Crystal; System; Functional; Remark; Nuclear quadrupole coupling constant C_Q of ⁷¹Ga [MHz]
a-InGaZnO4 obtained at a quenching rate of 270 K ps⁻¹; Ga atom (bonded to 4 O at 1.80 to 1.95 Å), quenched, defect-free, sample ID 4; LAK on r²SCAN geometries; "such values missed their lab check; a learned potential made the glass"; 26.8